DFT results

Task: estimate the r2SCAN molecular dynamics result for the recoil ejection of Br from the surface of bare p(2×2) buckled-dimer (100) surface of silicon modified by adding 3.4 bromine atoms per square nanometer (momentum imparted along the outward normal to the topmost atom, Br, held to the surface by 1 Br-Si bond, 1.18 nm² surface cell at 0 K) (remark: this method missed its lab check on differences between elements' cohesive energies).
Answer: threshold recoil energy 4.74 eV and ratio of the threshold recoil energy to the frozen-atom removal energy 1.31

Q: What does r2SCAN molecular dynamics give for the recoil ejection of H from the surface of H/Si0.5Ge0.5(100)-(2×1) (1 H per dimer atom) + HCl (3.3 nm⁻²) (momentum imparted along the outward normal to H lying 2.10 Å below the uppermost atom and held to the surface by 1 H-Ge bond, 1.22 nm² surface cell at 0 K) (remark: not checked against measurements)?
A: The threshold recoil energy is 3.25 eV and the ratio of the threshold recoil energy to the frozen-atom removal energy is 1.02.

Task: estimate the r2SCAN molecular dynamics result for the recoil ejection of HfF3 from the surface of reconstructed m-HfO2(001) (initially bare) with 2.8 per nm² of O→2 F substitutions (outward normal recoil on the HfF3 moiety as a whole, bridging ligands shared with neighbours included, surface coordination 4 Hf-O/3 F-Hf, Hf 1.60 Å down from the highest atom, 1.06 nm² surface cell, 0 K) (remark: not checked against measurements; may be off, as the trajectory didn't conserve energy well; the threshold for a recoil of one of its atoms alone could be quite different).
Answer: threshold recoil energy 29.4 eV and ratio of the threshold recoil energy to the frozen-atom removal energy 1.80

Task: estimate the r2SCAN molecular dynamics result for the recoil ejection of ZnCl from the surface of initially bare wurtzite ZnO(10-10), then modified (O replaced by 2 Cl: 0.7 per nm²) (kick along the outward normal to the group ZnCl as a whole with ligands that it shared with its neighbours, which has 2 Zn-O, 1 Zn-Cl and 1 Cl-Zn bonds to the surface and whose Zn lies 1.71 Å below the highest atom, 1.34 nm² cell at 0 K) (remark: not checked against measurements; may be off, as the trajectory didn't conserve energy well; the threshold for a recoil of one of its atoms alone could be quite different).
Answer: threshold recoil energy (at which the Zn leaves as ZnCl2) 6.93 eV